Simulation summary

crystal, space group, case, method, remark, result
amorphous In-Ga-Zn oxide (In:Ga:Zn = 3:1:2), -, "O atom (bonded to 2 Ga and 1 Zn; 2.68 Å from the defect) at an O vacancy with one H 2.8 Å away (charge -1; as H on metal; the missing O was bonded to 1 In, 1 Ga and 2 Zn; the metals nearest to the vacant site are Ga at 1.5 Å, In at 1.8 Å, Zn at 2.7 Å, Zn at 2.9 Å and Zn at 3.0 Å)", HSE06 on r2SCAN geometries, "such values missed their lab check; a learned potential made the glass; it may ionize in a larger cell; metals trap two of the electrons, and in HSE06 such forms are almost never as stable as charge +1", quadrupole coupling C_Q of ¹⁷O 3.57 MHz
bixbyite In2O3, #206, "defect pair of a substitutional F impurity at the O site and a substitutional Zn impurity at the In site, in its lowest form at each charge", DD-r2SCAN, the supercell may bias an open shell's anisotropy; not checked against measurements, "lowest principal value of the elastic dipole (positive if it expands the crystal) (charge +1, Fermi level at the valence band top) -6.9 eV; middle principal value of the elastic dipole (positive if it expands the crystal) (charge +1, Fermi level at the valence band top) -1.1 eV; highest principal value of the elastic dipole (positive if it expands the crystal) (charge +1, Fermi level at the valence band top) 0.5 eV"
amorphous In-Ga-Zn oxide (In:Ga:Zn = 3:2:1), -, "O atom (bonded to 2 In and 1 Ga; 2.87 Å from the defect) at an O vacancy holding two H (charge 0; as two H on metals; the missing O was bonded to 2 In, 1 Ga and 1 Zn; nearest metals Zn at 1.7 Å, Ga at 2.0 Å, In at 2.8 Å, In at 2.8 Å and In at 3.2 Å)", HSE06 on r2SCAN geometries, such values missed their lab check; a learned potential made the glass; includes a lasting rearrangement of the glass, quadrupole coupling C_Q of ¹⁷O 3.81 MHz
4H-CSi, -, "substitutional vanadium impurity at the Si site, 4H polytype, charge 0, spin 1/2, on the quasi-cubic site of Si, about Cs symmetry, nucleus: C with 3 Si at 1.87 to 1.88 Å and 1 V at 1.99 Å, 1.99 Å from the atom with the most spin", DD-PBE0 on HSE06 geometries, -, isotropic ¹³C hyperfine coupling a -17.7 MHz; axial ¹³C hyperfine coupling b (A∥ = a + 2b) -1.00 MHz; net spin on the atom (in its Voronoi cell) -0.007 electrons
CO at the Se site of a free-standing CdI2-type (1T) PtSe2 monolayer, -, -, rev-vdW-DF2, depends on the cell's size; not checked against measurements, "formation energy when neutral (from graphite, O2 gas and solid Se) 0.24 eV"
Aurivillius-phase Bi2O9SrTa2, #36, substitutional Ir impurity at the Ta site, r2SCAN with HSE06 band edges, a charge may not be stable; the carriers may be the host's own, highest stable charge 4 e
α-cristobalite SiO2(101) with 4.9 single silanols per nm², -, "band of the O-H stretch of hydrogen-bonded OH bonded to Si (the higher in wavenumber of 2 such; one mode per cell) at the reacting site after the step Ge-O-H* + Hf(NMe2)4 → Ge-O-Hf(NMe2)3* + HNMe2 (earlier: GeCl4 binds at O-H and loses Cl as HCl, then H2O replaces the grafted group's Cl with OH, releasing HCl (three times)), 1.6 nm² cell", rev-vdW-DF2, the product may have lower forms, mean length of the stretching bonds 0.991 Å
Ag, #225, "In-Mn complex formed by replacing two Ag atoms with one In and one Mn, 108-site supercell, 5.05 Å apart, on lattice sites 5.03 Å apart, sharing 2 host neighbours", r2SCAN, -, magnetic moment of In 0.00 μB; magnetic moment of Mn 4.30 μB
ordered Hf0.5Zr0.5O2, #7, "defect pair of a substitutional Al impurity at the Zr site and a substitutional W impurity at the Hf site, polar orthorhombic phase, Hf and Zr in alternate (001) planes, charge -3, spin 1, about C1 symmetry, nucleus: O with 1 Al at 1.83 Å, 1 W at 2.09 Å and 1 Zr at 2.12 Å, 2.09 Å from the atom with the most spin", DD-PBE0 on HSE06 geometries, -, isotropic ¹⁷O hyperfine coupling a -4.79 MHz; axial ¹⁷O hyperfine coupling b (A∥ = a + 2b) -4.59 MHz; net spin on the atom (in its Voronoi cell) 0.104 electrons
the reaction SiHCl3* → SiHCl2* + Cl* on Si-terminated NbSi2(10-12) precovered with 6.5 Br per nm², -, 1.53 nm² cell, r2SCAN+rVV10//rev-vdW-DF2, not checked against measurements; the surface itself rearranges, reaction energy (each species adsorbed separately) 0.88 eV
diamond cubic Si, -, "defect pair of a substitutional Al impurity and a substitutional Al impurity, net spin 0 μB at charge 0 and 1 μB at charge -1", HISS, "such barriers missed their lab check, and real ones can be far lower", Marcus capture barrier (electron capture at charge 0) 0.14 eV; Marcus capture barrier (hole capture at charge -1) 0.05 eV
amorphous Ga-Zn oxide (Ga:Zn = 5:1), -, "Ga atom (with a share of the trapped electrons; neighbours O at 1.87, 1.88 and 1.90 Å; nearest metal Ga at 2.46 Å; 1.63 Å from the defect) at an O vacancy (charge 0; the missing O was bonded to 3 Ga; nearest metals Ga at 1.5 Å, Ga at 1.6 Å, Ga at 2.1 Å, Ga at 3.6 Å and Ga at 3.7 Å)", r2SCAN ΔSCF, not checked against measurements; a learned potential made the glass, core-level Ga 2p binding-energy shift (relative to its element's mean in the defect-free film) -0.33 eV
thermal atomic layer deposition of HfSi on Si-terminated HfSi(210) (cell setting b < c < a) using HfCl4 followed by Si2Cl6 and then H2, -, "doses: 10 Pa for 2 s then 100 Pa for 10 s then 100 Pa for 10 s, with 5 s purges", a mean-field microkinetic model on r2SCAN+rVV10//rev-vdW-DF2 (worse than guessing on published processes), "this model missed its lab check; some by-products' volatility is assumed; saturation is unsure, as dense layers rebuild the surface; no growth of HfSi; that may be false, as this functional puts deposition too far uphill", net Hf growth per cycle (100 °C) 0.00 atoms/nm²; net Si growth per cycle (100 °C) 0.00 atoms/nm²; net Hf growth per cycle (300 °C) 0.00 atoms/nm²; net Si growth per cycle (300 °C) 0.00 atoms/nm²; net Hf growth per cycle (400 °C) 0.00 atoms/nm²; net Si growth per cycle (400 °C) 0.00 atoms/nm²
the reaction CH3CH2I* → CH2CH2I* + H* on Ru(0001) precovered with 5.9 Cl per nm², -, 1.02 nm² cell, RPBE//rev-vdW-DF2, "the barrier may be too high, as the path starts above the reactants' lowest state; the clean surface's value is doubtful", "energy of the transition state less that on the clean surface, both relative to the gas 1.81 eV"
O interstitial in 4:2:3 (In:Ga:Zn) amorphous In-Ga-Zn oxide, -, -, HISS, a learned potential made the glass; not checked against measurements; it may sooner change its charge at some sites; a lower hop is often missed; the sites that gave a value needn't be typical, "standard deviation over sites of the lowest single-hop barrier (charge -2, the spare oxide ion moves on) 0.35 eV"
amorphous Ga-Zn oxide (Ga:Zn = 1:1), -, "Ga atom (bonded to 4 O; 3.39 Å from the defect) at an O vacancy holding two H (charge +2; as one H on metal and a hydroxyl; the missing O was bonded to 2 Ga and 1 Zn; nearest metals Ga at 1.8 Å, Zn at 2.2 Å, Ga at 2.9 Å, Zn at 3.1 Å and Ga at 3.2 Å)", r2SCAN, "not checked against measurements; a learned potential made the glass; without the cell's charged background, about 0.2 eV higher per unit of positive charge; with the core hole its sign may differ", initial-state Ga 1s binding-energy shift (relative to its element's mean in the defect-free film) 0.21 eV; initial-state Ga 1s binding-energy shift (relative to the same atom without the defect) -0.01 eV
antipolar orthorhombic Pbca HfO2 with a calcium cation fraction of 6.25% and a compensating oxygen-vacancy concentration of 3.12% of O sites, -, "clamped to the polar phase's (001) plane at +2% biaxial strain, in its own lowest orientation, one quasi-random Hf30Ca2O62 cell", HSE06 on r2SCAN+rVV10 geometries, not checked against measurements, energy relative to the polar Pca21 film -23.0 meV per formula unit
"HfO2(-111) (monoclinic, clean surface)", -, "ordered monolayer of the carboxylic acid C7H5F9O2 (R-COOH → RCOO* + H*, R = 1H,1H,2H,2H-perfluorohexyl, H* on a surface anion), 3.44 molecules per nm², 3 per cell", rev-vdW-DF2, not checked against measurements, "reaction energy per molecule (from the uncoated surface and the gas, negative if favourable) -2.65 eV; reaction energy per area (from the uncoated surface and the gas, negative if favourable) -9.1 eV/nm²"
CTa, #225, "S interstitial, S takes a site of C and pushes that atom out, under 1 bar of S2, if no compound forms", PBEsol on rescaled r2SCAN geometries, "not checked against measurements; the small cell strains the interstitial, raising its energy", log10 of the solubility in S atoms per host atom (100 °C) -89.1; log10 of the solubility in S atoms per host atom (400 °C) -51.3; log10 of the solubility in S atoms per host atom (800 °C) -33.8
reaction Al(CH3)3* → Al(CH3)2* + CH3* on Al/Ni-terminated NiAl(110) precovered with 1.2 dmap per nm², -, "1.64 nm² cell, dmap: 1-dimethylamino-2-propoxide", rev-vdW-DF2, "this method missed its lab check on clean surfaces' barriers; the layer rearranges into a lower form than its reference; counts from the reactant's rearranged layer; the top may be too high, as its layer is in a higher form than the reactant's; the search may have missed a lower arrangement of the layer", activation barrier from the adsorbed reactant 0.45 eV
clean GaAs (110), -, "reaction H2S(g) → SH* + H* (dissociative adsorption; SH goes to the Ga atom and H to the As atom) at two top atoms that face each other across a trough (bare Ga and bare As), 1.35 nm² cell", transition-state theory on RPBE//r2SCAN+rVV10, r2SCAN+rVV10 missed its lab check on barriers, "log10 of the rate of crossing the barrier in s⁻¹ (from the gas at 1 Torr, per free site, 400 °C) 1.3; log10 of the rate of crossing the barrier in s⁻¹ (from the gas at 1 Torr, per free site, 550 °C) 1.4; log10 of the rate of crossing the barrier in s⁻¹ (from the gas at 1 Torr, per free site, 700 °C) 1.5"
wet-chemical oxidation of silicon by an aqueous NH3/H2O2 mixture as modeled at the Si-Si bond of the Si(SiH3)3-SiH3 cluster, -, "3 further explicit waters, etchant at 1 mol/L, its parts already together, multistep oxidation", B3LYP-D4/C-PCM, this method missed its lab check, Gibbs energy rise at 25 °C (between the two points that set ωB97M-V's barrier) 80.9 kJ/mol
Al0.25Ga0.75N/Si3N4 heterostructure formed on the polar surfaces of Al0.25Ga0.75N, -, "Ga dangling bond (backed by three N) (charge +1; 1.1 Å into the Al0.25Ga0.75N from the interface at the metal face (0001) of Al0.25Ga0.75N; nearest its centre are Ga at 0.0 Å, N at 1.9 Å and N at 1.9 Å) in a stack", PBEsol on HSE06 geometries, atoms' shifts narrowly missed their lab check; one small model of the interface, initial-state Ga 2p binding-energy shift caused by the defect (one atom 3.3 Å from the defect's centre) 0.41 eV; initial-state Al 2p binding-energy shift caused by the defect (one atom 3.3 Å from the defect's centre) 0.38 eV; initial-state N 1s binding-energy shift caused by the defect (one atom 3.5 Å from the defect's centre) 0.51 eV; initial-state N 1s binding-energy shift caused by the defect (mean over 2 atoms 3.7 Å from the defect's centre) 0.33 eV
MgO, #225, "substitutional Re impurity at the Mg site, in its lowest form at each charge", HSE06, not checked against measurements, transition level above valence band (+1/0) 4.62 eV; pressure coefficient of the transition level's height above the valence band (+1/0) -1 meV/GPa; pressure coefficient of the transition level's depth below the conduction band (+1/0) 66 meV/GPa